DFT results

Task: estimate the phonons alone in r2SCAN, at 300 K result for CsPt9CuSiAs2 (space group Amm2, #38).
Answer: electron λ_mfp (300 K, r2SCAN) 3.9 nm

Q: What does phonons alone in r2SCAN, at 300 K give for La3Rh9SiB5 (space group P-62m, #189)?
A: The electron λ_mfp (300 K, r2SCAN) is 5.4 nm.